* amorphous InGaO_x (In/Ga = 1/2), O atom (bonded to 2 In and 2 Ga; 2.44 Å from the defect) at an O vacancy (charge 0; the missing O was bonded to 1 In and 2 Ga; nearest metals Ga at 1.5 Å, In at 1.5 Å, Ga at 2.5 Å, Ga at 3.3 Å and In at 3.4 Å): r2SCAN (remark: not checked against measurements; a learned potential made the glass; with the core hole its sign may differ) initial-state O 1s core-level binding energy shift relative to the O average in the defect-free film 0.67 eV, defect-induced initial-state shift in the O 1s binding energy of the same atom 0.28 eV
* MgO:Be (rock salt, 8 Be_Mg in 16 f.u.), most stable ordering found, relaxed to zero stress, space group I41/a, pc axes ordered a ≤ b ≤ c, single domain at 0 K, clamped lattice: r2SCAN+rVV10 with PBEsol's Born charges and ε∞ (remark: not checked against measurements; the rock-salt cell is probably only metastable; the rock-salt cell is far from its ideal form; r2SCAN+rVV10 misses the rise in permittivity seen in real (Be,Mg)O films) large-signal permittivity along c over ±1 MV/cm 8.63, polarization change ΔP along c under an applied field of 1 MV/cm 0.68 μC/cm², energy storage density at 1 MV/cm along c 0.34 J/cm³
* an S vacancy with added O near the interface of amorphous SiO2 on monolayer MoS2, 1.5 Å into the monolayer MoS2 from interface 1: HISS (remark: one site in one model; not checked against measurements) energy released on binding a free O atom, with the defect in charge state 0 both before and after 6.64 eV, energy to remove the bound O as a free atom, with EF at the VBM of monolayer MoS2 6.64 eV, binding energy (positive if bound) relative to a free O atom, Fermi level at mid-gap of monolayer MoS2 6.64 eV
* a-SiO2 (4.1 OH/nm²), band of the bend of OH bonded to Mo and Si (one mode per cell) at the reacting site before the step O-H* + O-MoOCl3* → (O)2MoOCl2* + HCl (earlier: MoOCl4 binds at O-H and loses Cl as HCl), computational cell 1.5 nm² in area: rev-vdW-DF2 (remark: such values missed their lab check in r2SCAN+rVV10; one small patch, and a learned potential made the glass) harmonic vibrational frequency 1206 cm⁻¹
* H diffusion along the Σ5 (210)[001] symmetric tilt grain boundary in fcc Al: PBEsol (remark: the same calculation in r2SCAN missed its lab check) segregation energy from the Al lattice interior, most stable bulk site as reference (negative = stable segregation) -0.30 eV
* B_Si with additional H near the SiO2/Si(001) interface of model 2, a-SiO2 side of interface 1, d = 0.6 Å: HISS (remark: one site in one model; a metastable level in HSE06; the same calculation in HSE06 missed its lab check) +2/+1 CTL with respect to the VBM of Si 0.08 eV
* reaction Ir(MeCp)(cod)* + O* → Ir(cyclo[C(CH2)CHCHCHCH])(cod)* + OH* on Ir(111) precovered with 5.0 O per nm², 1.61 nm² cell, cod: 1,5-cyclooctadiene: rev-vdW-DF2 (remark: this method missed its lab check on clean surfaces' barriers; the clean surface's cell may differ in width) ΔΔE_TS (covered − clean, each vs. gas phase) 0.42 eV
* GaAs in F-43m, substitutional Si on the As site at the Ga core of the Lomer edge dislocation, Burgers vector 1/2⟨110⟩, line along ⟨110⟩, glide plane (001), core structure: 5/7 ring, one defect per 16.0 Å of line: dielectric-dependent r2SCAN hybrid on r2SCAN geometries (remark: the same calculation in r2SCAN missed its lab check in Si; may be much too strong, as the cell's other dislocations add to the shear; includes the potential of a charged line, which depends on the cell; the crystal between the cell's cores is strongly sheared) binding energy to the dislocation in charge state -1 (positive = attractive) 0.12 eV
* hydroxyl-covered hexagonal La2O3(0001) bearing 10.0 OH groups per square nanometer, Zr atom (in C4H12N2Zr; bonded to 2 N, and to 3 O of the surface) of the adsorbed product of the step O-H* + O-Zr(NMe2)3* → (O)2Zr(NMe2)2* + HNMe2 (earlier: Zr(NMe2)4 binds at O-H and loses NMe2 as HNMe2), adsorbed at a surface density of 0.83 × 10¹⁴ per cm²: r2SCAN ΔSCF on r2SCAN+rVV10 geometries (remark: its lab check passed, but had no case like this; one of several forms of this termination; the surface is metastable, as it has a lower form; its calibration, in a metal, may not carry over; the product may have lower forms; a little less sure, as it converged slowly; less sure for a transition metal in a compound) binding energy Eb of the zirconium 3d5/2 level with respect to the vacuum level of the surface without adsorbates (calibrated to one measured line) 183.72 eV
* amorphous In-Ga-Zn oxide (In:Ga:Zn = 1:2:1), hydroxyl's O at interstitial H (charge -1; with two electrons trapped on metals): r2SCAN ΔSCF (remark: a learned potential made the glass; without the cell's charged background, about 0.2 eV higher per unit of positive charge; some sites may ionize in a larger cell; most sites include a lasting rearrangement of the glass; most sites are probably less stable than at charge +1) O 1s XPS binding-energy shift from the element's mean in the defect-free film (33-site average) 1.03 eV, shift in O 1s core-electron binding energy (ΔCEBE) from the O average of the film without defects, minimum of 33 sites -0.06 eV, O 1s binding energy minus its mean over O atoms in the defect-free film, highest of 33 sites 2.12 eV, site-averaged O 1s CLS in 2-fold gallium coordination (4 sites, site BE minus mean O BE in the defect-free film) 1.61 eV, relative O 1s binding energy (O mean in the defect-free film set to zero), mean across the 5 sites with 1 Ga + 1 Zn coordination 0.99 eV, relative O 1s binding energy (O mean in the defect-free film set to zero), mean across the 5 sites with 2 In + 1 Ga coordination 1.19 eV
* reactant complex of the gas-phase ligand exchange TiCpCl3 + AlCl3 → TiCl4 + AlCpCl2, singlet spin state: PBE0-D3(BJ)//ωB97X-D3(BJ) (remark: not checked against measurements) relative enthalpy ΔH at 298 K (isolated reactants taken as zero) -77.0 kJ/mol
* the gas-phase abstraction Ti(CH3CH(CH3)O)4 + CH3 → Ti(CH3CH(CH2)O)(CH3CH(CH3)O)3 + CH4: transition-state theory with Eckart tunneling on PBE0-D3(BJ)//ωB97X-D3(BJ) (remark: not checked against measurements) base-10 logarithm of the limiting high-pressure rate constant k∞ in cm³ molecule⁻¹ s⁻¹ at 100 °C -18.1, base-10 logarithm of the limiting high-pressure rate constant k∞ in cm³ molecule⁻¹ s⁻¹ at 200 °C -17.3, base-10 logarithm of the limiting high-pressure rate constant k∞ in cm³ molecule⁻¹ s⁻¹ at 300 °C -16.7, base-10 logarithm of the limiting high-pressure rate constant k∞ in cm³ molecule⁻¹ s⁻¹ at 400 °C -16.2
* polar Pca2₁ Hf0.5Zr0.5O2 containing Gd on 12.5% of cation sites together with compensating O-site vacancies on 3.12% of O sites, in-plane lattice fixed to the polar phase's (111) plane at 0% biaxial strain, most stable orientation of this phase, one Hf14Zr14Gd4O62 special quasirandom structure: PBEsol (remark: not checked against measurements) total energy difference with respect to the Pca2_1 ferroelectric film 0.0 meV per formula unit
* BiSbTe3 in P2/m, P on Bi's site, an ordered alloy: HSE06 (remark: this method missed its lab check) single stable charge state of the dopant 0.00 e
* gas-phase dissociative electron attachment e⁻ + GaF3(OMe2) → GaF2(OMe2) + F⁻: CCSD(T)//ωB97X-D3(BJ) (remark: not checked against measurements) thermochemical reaction threshold ΔE(0 K) 2.38 eV
* gaseous MoBr(CO)2, name: bromodicarbonylmolybdenum: G0W0@ωB97X-D3(BJ)//ωB97X-D3(BJ) (remark: not checked against measurements; a ground state's spin is unsure) binding energy of occupied level 13 counted down from the HOMO, degenerate levels counted once 19.3 eV, binding energy of occupied level 14 counted down from the HOMO, degenerate levels counted once 19.5 eV, binding energy of occupied level 15 counted down from the HOMO, degenerate levels counted once 23.3 eV, binding energy of occupied level 16 counted down from the HOMO, degenerate levels counted once 35.1 eV